Simulation summary

- FeBe3 (P63/mmc): r2SCAN ρ_calc 4.02 g/cc, E_coh 4.11 eV atom⁻¹, N(EF) 0.204 per eV per atom
- orthorhombic Be7SiN6 (Pmn21): PBEsol theoretical min. direct gap 3.83 eV
- trigonal Zr2(CN2)N2 (P-3m1): r²SCAN+rVV10 net magnetization 0.0 Bohr magnetons per atom
- trigonal LiSiS (P-3m1): HSE06 theoretical band gap 1.5 eV
- tetragonal SrIrN (P4/mmm): r²SCAN+D3 mean atomic volume 19 Å³/atom
- Zn2PF (I-42d): a learned potential ΔE (lowest other structure found in a search minus this crystal, both relaxed by MLIP only) -137 meV/atom
- LiTi3N4 (Cmmm): PET-OMAD, Reuss's bound at 300 K (on a structure that the potential relaxed and DFT didn't) Reuss bulk modulus at 300 K from a machine-learning interatomic potential 228 GPa
- orthorhombic TbHgPb (Cmmm): r2SCAN ρ_calc 11.91 g/cc, N(EF) 0.494 per eV per atom